First-principles data

With PBEsol, we obtain for orthorhombic VWO5 (Amm2) a calculated bandgap energy of 0.0 eV.
Calculations on L12 YIn3 with LDA (remark: without LO-TO splitting) yield a top zone-centre optical mode of 172 cm-1.
With PBEsol+D3(BJ), we obtain for monoclinic Mg2ZnCl6 (C2/m) (remark: doubtful: it includes the strain energy of another functional's geometry) a ΔHf of -1.8 eV/atom.
Calculations on orthorhombic NaSbSTe (Pmm2) with r2SCAN yield an average DOS within approximately ±0.4 eV of the Fermi level of 0.175 states/eV per atom.
Calculations on tetragonal Ca3Zr3Sn2C2 (P-4m2) with PBEsol yield an average DOS within approximately ±0.2 eV of the Fermi level of 0.505 states/eV per atom.
Calculations on tetragonal tungsten triselenide (WSe3) (P4/nmm) with PET-MAD-S 1.6 (machine-learned potential) yield a bulk modulus B0 of 30 GPa.
With PBE, we obtain for SrSc2Si2 (P4mm) an a-axis lattice constant of 4.800 angstrom, a c-axis lattice parameter of 6.903 angstrom, a D_calc of 2.440 g/cm³ and a mean nearest-neighbor separation of 2.746 angstrom.
Calculations on TaWMoP3 (Amm2) (-1.2% uniaxial strain along [100]) with PBEsol yield a mean atomic volume of 15 Å^3/atom.
With vdW-DF-cx, we obtain for a sheet of Sn4S5Te2Se (+1% biaxial strain in its plane) an average DOS within approximately ±0.2 eV of the Fermi level of 0.151 states/eV per atom.
Calculations on monoclinic Sn2GeSi3N8 (Pm) with GLLB-SC yield a calculated bandgap energy of 3.7 eV.
Calculations on rhombohedral Sr2Hg4CdIn (R-3m) (-0.8% [1-100] uniaxial strain) with PBEsol yield an a-axis lattice constant of 5.194 angstrom, a c-axis lattice parameter of 25.81 angstrom, a D_calc of 9.900 g/cm³, a mean nearest-neighbor separation of 3.168 angstrom, a minimum distance from In to its nearest neighbors of 3.182 angstrom and a maximum first-shell In–neighbour separation r_max of 3.699 angstrom.
Calculations on triclinic Co2TlF6 (P1) with PBE+U yield a ΔHf of -2.2 eV/atom.
Calculations on tetragonal Al2PAs (P-4m2) with LDA yield a hole conductivity effective mass (directional harmonic mean) of 0.279 m0.
Calculations on CuPt-ordered GaAlAs2 (R3m) with r2SCAN (remark: without LO-TO splitting) yield a top zone-centre optical mode of 364 cm-1.
With PET-MAD-S 1.6 (machine-learned potential), we obtain for trigonal Sc3Ga5BAl3N12 (P31m) (ε_biax = -3% in the (10-10) plane) a mean atomic volume of 11 Å^3/atom.
With r2SCAN, we obtain for orthorhombic VWSi4 (Cmmm) (+1% [100] uniaxial strain) an a-axis lattice constant of 4.534 angstrom, a cell parameter along the b axis of 7.766 angstrom, a c-axis lattice parameter of 4.481 angstrom, a D_calc of 7.307 g/cm³, a mean nearest-neighbor separation of 2.565 angstrom and a minimum distance from V to its nearest neighbors of 2.573 angstrom.
With PBE+D3(BJ), we obtain for tetragonal Mg4ZnSe5 (I4/m) a calculated bandgap energy of 0.9 eV.
Calculations on hexagonal SnZnSSe (P-6m2) with LDA yield a mean atomic volume of 27 Å^3/atom.
With PBE+D3(BJ), we obtain for W3MoTe8 (Pm) an average DOS within approximately ±0.4 eV of the Fermi level of 0.310 states/eV per atom.
With PBE+D3(BJ), we obtain for cubic sodium tetraselenoantimonate (Na3SbSe4) (I-43m) (using the Na3SbS4 cell parameters) a calculated bandgap energy of 0.5 eV.
With CHGNet 0.3.0 (machine-learned potential), we obtain for cubic ZnAg3 (Pm-3m) (remark: without LO-TO splitting) a top zone-centre optical mode of 156 cm-1.
Calculations on monoclinic As2Sb2S3Te3 (Cm) with PBEsol yield a ⟨dNN⟩ (As site, 6-fold coordination) of 2.831 angstrom.
With PBE0, we obtain for In5AlAs6 (Cm) a calculated smallest valence-to-conduction band gap at the same k-point of 1.300 eV.
With PW91, we obtain for CuNi3 (I4/mmm) (at 6 GPa) a calculated bandgap energy of 0.0 eV.